Calculations on the recoil ejection of Ga from the surface of GaN (0001) bearing three F atoms for each four Ga atoms of the top layer (single MD trajectory, 15.05 eV outward normal recoil of Ga (3 Ga-N, 2 Ga-F surface bonds, depth 1.78 Å below the top atom), cell area 1.05 nm², 0 K) with r2SCAN molecular dynamics yield a sphere-integrated magnetic moment on the Ga after 8.36 fs of 0.00 Bohr magnetons, a sphere-integrated magnetic moment on the Ga after 17.52 fs of 0.00 Bohr magnetons, a sphere-integrated magnetic moment on the Ga after 26.14 fs of 0.32 Bohr magnetons, a sphere-integrated magnetic moment on the Ga after 37.35 fs of 0.32 Bohr magnetons, a sphere-integrated magnetic moment on the Ga after 49.13 fs of 0.07 Bohr magnetons and a sphere-integrated magnetic moment on the Ga after 59.23 fs of 0.00 Bohr magnetons.